Calculated properties

With r²SCAN+rVV10, we obtain for monoclinic (P21/c) Hf0.5Zr0.5O2 with Yb on 12.5% of the cation sites and compensating vacancies on 3.12% of the O sites (stress-free, one quasi-random Hf14Zr14Yb4O62 cell) a mean Born effective charge on Yb atoms of 3.83 e, a mean Born effective charge on Hf atoms of 5.10 e, a mean Born effective charge on Zr atoms of 5.17 e and a mean Born effective charge on O atoms of -2.57 e.